First-principles data

Formula  Space group  System  Method  Remark  Result
4H-silicon carbide  -  B–C complex (B_Si–C_i), 4H polytype, charge 0, spin 1/2, on the hexagonal site of Si, about Cs symmetry, nucleus: Si with 4 C at 1.86 to 1.89 Å, 2.65 Å from the atom with the most spin, mean of 2 alike  HSE06  -  net spin within the atom's Voronoi cell 0.032 electrons; PAW-sphere s spin population of the atom 0.008 electrons; integrated p spin density inside the atomic PAW sphere 0.008 electrons; d-projected spin magnetization within the atom's PAW sphere 0.005 electrons
zinc-blende SiGe  -  Fe interstitial defect (Fe_i), an ordered alloy, charge 0, spin 1, about Td symmetry, nucleus: Si with 4 Ge at 2.40 to 2.42 Å and 1 Fe at 2.42 Å, 2.42 Å from the atom with the most spin, mean of 4 alike  r2SCAN on HSE06 geometries  -  net spin within the atom's Voronoi cell 0.017 electrons
HfZrO4  Pc  vacancy of O next to interstitial H, polar orthorhombic phase, Hf and Zr in alternate (001) planes, charge -2, spin 1/2, on the O site with 1 Hf and 2 Zr at a mean 2.11 Å, about C1 symmetry, nucleus: Hf with 7 O at 2.05 to 2.24 Å, 3.55 Å from the atom with the most spin  r2SCAN on HSE06 geometries  -  net spin within the atom's Voronoi cell 0.003 electrons
diamond cubic silicon  -  Zr interstitial defect (Zr_i), charge +2, spin 1, about C3v symmetry, nucleus: Si with 4 Si at 2.35 to 2.36 Å, 5.97 Å from the atom with the most spin, mean of 3 alike  DD-PBE0 on HSE06 geometries  -  net spin within the atom's Voronoi cell 0.006 electrons
beta-silicon nitride  -  Si vacancy defect (Vac_Si), charge -3, spin 1/2, about Cs symmetry, nucleus: Si with 4 N at 1.66 to 1.76 Å, 3.7 Å from the atom with the most spin, mean of 2 alike  r2SCAN on HSE06 geometries  -  net spin within the atom's Voronoi cell 0.009 electrons
alpha-quartz silica  -  C–Ga complex (C_O–Ga_Si), charge 0, spin 1/2, about C1 symmetry, nucleus: Si with 3 O at 1.61 to 1.62 Å and 1 C at 1.83 Å, 1.83 Å from the atom with the most spin  HSE06  -  net spin within the atom's Voronoi cell 0.030 electrons; PAW-sphere s spin population of the atom -0.005 electrons; integrated p spin density inside the atomic PAW sphere -0.001 electrons; d-projected spin magnetization within the atom's PAW sphere 0.011 electrons
cubic yttrium oxide  -  Y vacancy defect (Vac_Y), charge -2, spin 1/2, on the Y site with 6 O at a mean 2.28 Å, about C1 symmetry, nucleus: Y with 6 O at 2.23 to 2.32 Å, 2.3 Å from the atom with the most spin  PBEsol on HSE06 geometries  this charge is never the stable one  net spin within the atom's Voronoi cell -0.007 electrons
wurtzite gallium nitride  -  O–F complex (O_N–F_i), charge +1, spin 1/2, about C1 symmetry, nucleus: Ga with 4 N at 1.95 to 1.96 Å, 2.7 Å from the atom with the most spin  r2SCAN on HSE06 geometries  this charge is never the stable one  net spin within the atom's Voronoi cell -0.002 electrons
wurtzite AlN  P63mc  As on Al's site, charge +1, spin 1/2, about Cs symmetry, nucleus: As with 4 N at 1.92 to 2.04 Å, part of the defect, 2.04 Å from the atom with the most spin  HSE06  this charge is never the stable one  net spin within the atom's Voronoi cell 0.201 electrons; PAW-sphere s spin population of the atom 0.216 electrons; integrated p spin density inside the atomic PAW sphere -0.022 electrons
cubic diamond (carbon)  -  C self-interstitial (C_i), charge +1, spin 1/2, about D2 symmetry, nucleus: C with 4 C at 1.50 to 1.55 Å, 3.53 Å from the atom with the most spin, mean of 4 alike  r2SCAN on HSE06 geometries  -  net spin within the atom's Voronoi cell 0.009 electrons
monoclinic hafnium oxide  P21/c  Al–H complex (Al_Hf–H_i), charge +1, spin 1/2, about C1 symmetry, nucleus: Hf with 7 O at 2.03 to 2.20 Å, 2.2 Å from the atom with the most spin  DD-PBE0 on HSE06 geometries  a lower, rearranged state exists  net spin within the atom's Voronoi cell -0.011 electrons
c-indium oxide  -  N–Si complex (N_O–Si_In), charge +3, spin 1/2, on the In site with 6 O at a mean 2.19 Å, about C1 symmetry, nucleus: Si with 4 O at 1.73 to 1.82 Å and 1 N at 1.79 Å, part of the defect, 1.79 Å from the atom with the most spin  r2SCAN on HSE06 geometries  -  net spin within the atom's Voronoi cell -0.002 electrons
α-alumina  -  Y substituting for Al (Y_Al), charge +1, spin 1/2, about C1 symmetry, nucleus: Y with 8 O at 2.06 to 3.07 Å, part of the defect, 4.19 Å from the atom with the most spin  DD-PBE0 on HSE06 geometries  -  net spin within the atom's Voronoi cell 0.006 electrons
rutile titanium dioxide  -  Cu substituting for Ti (Cu_Ti), charge -1, spin 1, about D2h symmetry, nucleus: Ti with 6 O at 1.90 to 1.99 Å, 2.92 Å from the atom with the most spin, mean of 2 alike  r2SCAN on HSE06 geometries  -  net spin within the atom's Voronoi cell -0.005 electrons
zinc-blende gallium phosphide  -  P vacancy defect (Vac_P), charge -2, spin 1/2, about C2 symmetry, nucleus: P with 4 Ga at 2.34 to 2.39 Å, 4.49 Å from the atom with the most spin, mean of 2 alike  r2SCAN on HSE06 geometries  this charge is never the stable one  net spin within the atom's Voronoi cell 0.028 electrons
zinc-blende GaAs  F-43m  interstitial H, charge 0, spin 1/2, about C3v symmetry, nucleus: Ga with 4 As at 2.43 to 2.46 Å, 6.8 Å from the atom with the most spin, mean of 3 alike  HSE06  this charge is never the stable one  net spin within the atom's Voronoi cell 0.013 electrons; PAW-sphere s spin population of the atom 0.004 electrons; integrated p spin density inside the atomic PAW sphere 0.003 electrons; d-projected spin magnetization within the atom's PAW sphere 0.003 electrons
rutile tin dioxide  -  N–H complex (N_O–H_i), charge +1, spin 1/2, about Cs symmetry, nucleus: Sn with 5 O at 2.02 to 2.24 Å and 1 N at 2.10 Å, 2.1 Å from the atom with the most spin, mean of 2 alike  HSE06  a lower, rearranged state exists  net spin within the atom's Voronoi cell -0.006 electrons; PAW-sphere s spin population of the atom -0.009 electrons; integrated p spin density inside the atomic PAW sphere -0.009 electrons; d-projected spin magnetization within the atom's PAW sphere 0.003 electrons; atomic f spin population ρf (PAW sphere) 0.004 electrons
h-boron nitride  P63/mmc  boron–nitrogen divacancy (Vac_B–Vac_N), at the measured lattice, charge -1, spin 1/2, about C2v symmetry, nucleus: N with 2 B at 1.39 to 1.40 Å, with the most spin, mean of 2 alike  r2SCAN on HSE06 geometries  -  net spin within the atom's Voronoi cell 0.443 electrons
sinoite (disilicon dinitride oxide)  -  Si vacancy defect (Vac_Si), charge -3, spin 1/2, about C1 symmetry, nucleus: Si with 1 O at 1.63 Å and 3 N at 1.65 to 1.74 Å, 1.65 Å from the atom with the most spin  DD-PBE0 on HSE06 geometries  -  net spin within the atom's Voronoi cell 0.006 electrons